Formula & Space group & Case & Theory & Remark & Valence band maximum below the vacuum level [eV] \\
\hline
Ga3As2Sb(010) surface & Imm2 & film thickness 6.3 Å & DFT-PBE & - & 4.6 \\
GaBNP(11-20) surface & R3m & film thickness 9.6 Å & AM05 & - & 5.0 \\
SnGeO4(010) surface & Cmmm & film thickness 6.6 Å & PBE+D3(BJ) & - & 7.7 \\
Ga2TeSe & R3m & freestanding sheet, thickness of 3 layers & HSE06@PBE & doubtful & 4.8 \\
wurtzite magnesium telluride(11-20) surface & - & film thickness 11.4 Å & DFT (r2SCAN) & - & 6.1 \\
Si2GeSn(11-20) surface & P3m1 & d_slab = 4.1 Å, hydrogen termination & DFT (r2SCAN) & - & 5.6 \\
InAlO3 & R3c & (11-20) surface, 7.7 Å film & DFT (LDA) & - & 6.9 \\
1T-SnSSe & - & freestanding sheet, thickness of 3 layers & r²SCAN+D3(BJ) & doubtful & 6.0 \\
Cd3SeTe2 & I-4m2 & (100) surface, 4.5 Å film & HSE06@PBE & - & 5.8 \\
In2GaAlN4(010) surface & Cm & film thickness 8.4 Å & AM05 & - & 5.2 \\
InGaS3(010) surface & Cm & film thickness 7.7 Å & DFT-PBE & - & 6.3 \\
WSSe & P-3m1 & freestanding sheet, thickness of 2 layers & PW91 & - & 5.5 \\